[M11-L] CaF2-type nickel disilicide, vanadium at the Si position, 6.25% V: density of states within about 0.4 eV of the Fermi level = 0.396 states/eV per atom
[SCAN] Al6PtBa (P4/mmm), neutral Pt vacancy, 32-atom cell: density of states within about 0.4 eV of the Fermi level = 0.299 states/eV per atom
[LDA] Cu8Au7V (C2/m), far pair: density of states within about 0.4 eV of the Fermi level = 0.450 states/eV per atom, spin polarisation near the Fermi level = 18.33 %, net spin moment of the cell = 4.413 μB, largest spin moment on one atom = 1.979 μB
[r2SCAN] SnRh5 (Cmmm), neutral Sn vacancy, 36-atom cell: density of states within about 0.4 eV of the Fermi level = 1.216 states/eV per atom
[PBEsol] Ni2Mo (P6/mmm), Fe at the Ni position, 1 in 24: density of states within about 0.4 eV of the Fermi level = 1.015 states/eV per atom, spin polarisation near the Fermi level = -11.21 %, net spin moment of the cell = 3.979 μB, largest spin moment on one atom = 2.459 μB
[HSE06+D3(BJ)] W3NbS6Se2 (P3m1), P at the Se position (site 2 of 2), 1 in 8: density of states within about 0.4 eV of the Fermi level = 0.226 states/eV per atom
[HSEsol] Nb3TaCa3N8 (R-3m), neutral Ta on the Nb site, 30-atom cell: density of states within about 0.4 eV of the Fermi level = 0.197 states/eV per atom
[r2SCAN] InCr2Se4 (I4_1/amd), Cd at the In position, 1 in 4: density of states within about 0.4 eV of the Fermi level = 0.297 states/eV per atom, spin polarisation near the Fermi level = 79.37 %, net spin moment of the cell = 26.44 μB, largest spin moment on one atom = 3.322 μB
[optB88-vdW] Hg2PoTe (P4/mmm), As at the Po position, 1 in 8: density of states within about 0.4 eV of the Fermi level = 0.583 states/eV per atom
[r2SCAN] Pt2Hf2Sc (P4/mbm): density of states within about 0.4 eV of the Fermi level = 0.864 states/eV per atom
[PBEsol] Cu19Pd (P4/mmm), Li at the Cu position (site 3 of 8), 5.26% Li: density of states within about 0.4 eV of the Fermi level = 0.316 states/eV per atom
[TM] Cs2ZnCl3F2 (Amm2): density of states within about 0.4 eV of the Fermi level = 1.106 states/eV per atom
[SOGGA] AlGaCu4TiSc (P4/mmm): density of states within about 0.4 eV of the Fermi level = 0.321 states/eV per atom
[r2SCAN+SOC] BaSrRhGe (R3m): density of states within about 0.4 eV of the Fermi level = 0.890 states/eV per atom
[MS-B86bl] NiPt6Cr (P4/mmm), neutral Pt vacancy (next to 4 Ni and 8 Pt), 32-atom cell: density of states within about 0.4 eV of the Fermi level = 1.177 states/eV per atom, spin polarisation near the Fermi level = 5.00 %, net spin moment of the cell = 15.16 μB, largest spin moment on one atom = 2.781 μB
[PBEsol] CaRh2Ge2 (P4/nmm): density of states within about 0.4 eV of the Fermi level = 0.471 states/eV per atom
[HSE06] γ-vanadium dihydride, neutral H vacancy, 24-atom cell: density of states within about 0.4 eV of the Fermi level = 0.377 states/eV per atom
[r2SCAN] HfTa4Nb2C7 (P-1), neutral Nb vacancy, 28-atom cell: density of states within about 0.4 eV of the Fermi level = 0.241 states/eV per atom
[optPBE-vdW] Al9LaCa2 (R-3m), Hf at the Ca position, 1 in 8: density of states within about 0.4 eV of the Fermi level = 0.455 states/eV per atom
[OFR2] Pt3S2Se2Te2 (P3m1), As at the S position (site 2 of 2), 1 in 8: density of states within about 0.4 eV of the Fermi level = 0.284 states/eV per atom
[r2SCAN+rVV10] MoCrC2 (P-3m1), neutral C-on-Cr antisite (site 2 of 2), 32-atom cell: density of states within about 0.4 eV of the Fermi level = 0.462 states/eV per atom
[HSE06] Al7Au (Fm-3m) (remark: doubtful): density of states within about 0.4 eV of the Fermi level = 0.304 states/eV per atom
[TASK] PdSe2 (Pa-3), Zn substituting for Pd, 1 in 8: density of states within about 0.4 eV of the Fermi level = 0.509 states/eV per atom
[PBEsol] TiWNb2C4 (R3m), neutral C vacancy (next to 6 Nb), 32-atom cell: density of states within about 0.4 eV of the Fermi level = 0.364 states/eV per atom
[r2SCAN+rVV10] D022 tantalum trialuminide (I4/mmm): density of states within about 0.4 eV of the Fermi level = 0.163 states/eV per atom
[PBEsol] BiZrY (I4/mmm), Sn at the Bi position, 1 in 10: density of states within about 0.4 eV of the Fermi level = 0.936 states/eV per atom
[r2SCAN+SOC] AgTeF6 (Fm-3m): density of states within about 0.4 eV of the Fermi level = 0.171 states/eV per atom
[LDA] PdMnTe2 (R3m), Bi at the Te position (next to 3 Mn and 1 Pd), 1 in 14: density of states within about 0.4 eV of the Fermi level = 0.529 states/eV per atom, spin polarisation near the Fermi level = 19.93 %, net spin moment of the cell = 24.16 μB, largest spin moment on one atom = 3.800 μB
[HSE06] MoSi2-type Ti2Pd (I4/mmm), Cd substituting for Ti, 1 in 18: density of states within about 0.4 eV of the Fermi level = 0.574 states/eV per atom
[SCAN+rVV10] MoWNbTa (Cmm2) (remark: doubtful): density of states within about 0.4 eV of the Fermi level = 0.669 states/eV per atom
[r2SCAN] InZnRhIr (P-43m) (remark: doubtful): density of states within about 0.4 eV of the Fermi level = 0.328 states/eV per atom
[MS-PBEl] NiCo2Ti2Si4 (P-3m1): density of states within about 0.4 eV of the Fermi level = 0.428 states/eV per atom